Calculations on Mn3Sn [Pm-3n, cubic] with r²SCAN yield a magnetisation of 0.66 T and a spin polarisation at Fermi level of -46 %.
Calculations on PdPt9Rh2 [P4/mmm, tetragonal] with r²SCAN yield a magnetisation of 0.41 T and a spin polarisation at Fermi level of -18 %.
With r²SCAN, we obtain for BiCTi2 [R-3m, rhombohedral] a magnetisation of 0.059 T and a spin polarisation at Fermi level of 14 %.
With r2SCAN+rVV10, we obtain for Br6CsCuY [P1, triclinic] a magnetisation of 0.039 T.